| crystal | system | method | remark | result |
|---|---|---|---|---|
| Σ43 (761)[-111] symmetric tilt grain boundary in bcc Mo | - | DFT (PBEsol) | not checked against measurements | work of separation 4.90 J/m² |
| fcc rhodium (111) junction containing 14.2 oxygen atoms per square nanometre at the interface | listed bottom first, close-packed rows parallel across the junction, the two leads twinned | DFT (PBEsol) | the same calculation in r2SCAN missed its lab check; an idealized interface; a lower structure may exist | work of separation (at the weakest cut) 1.17 J/m² |
| the Σ57 (227)[1-10] symmetric tilt grain boundary in CsCl-type IrAl | - | RPBE | not checked against measurements | work of separation 3.15 J/m² |
| [1-100]-tilt (11-22) symmetric grain boundary in hexagonal close-packed ruthenium | - | DFT (PBEsol) | not checked against measurements | work of separation 6.47 J/m² |
| CsCl-type RhAl(110)/8 O atoms per nm²/CsCl-type RhAl(110) junction | stacking from bottom to top, close-packed rows parallel | RPBE | the same calculation in r2SCAN missed its lab check; an idealized interface; the parted faces rebuild; a lower structure may exist | work of separation (at the weakest cut) 1.61 J/m² |
| the Σ33 (554)[1-10] symmetric tilt grain boundary in bcc W | - | r2SCAN meta-GGA | not checked against measurements | work of separation 5.01 J/m² |
| the Σ41 (910)[001] symmetric tilt grain boundary in fcc Ir | - | DFT (PBEsol) | not checked against measurements | work of separation 4.88 J/m² |
| the Σ21 (111) twist grain boundary in fluorite CoSi2 | - | DFT (PBEsol) | not checked against measurements; may include another fault beside the boundary; a lower structure may exist | work of separation 2.45 J/m² |
| high-angle Σ5 (310)[001] symmetric tilt GB of fcc Au | - | RPBE | not checked against measurements | work of separation 1.02 J/m² |
| Σ43 (335)[1-10] symmetric tilt grain boundary in diamond-cubic Si | - | r2SCAN meta-GGA | not checked against measurements; the cut leaves faces that lie above the crystal's plain ones; may depend on the cell's size | work of separation 2.88 J/m² |
| fcc copper (001) junction containing 7 carbon atoms per square nanometre at the interface | stacking from bottom to top, close-packed rows parallel | r2SCAN meta-GGA | this method missed its lab check; an idealized interface | work of separation (at the weakest cut) 2.55 J/m² |
| twin boundary on (41-53) in WC-type MoP | - | DFT (PBEsol) | not checked against measurements | work of separation 3.05 J/m² |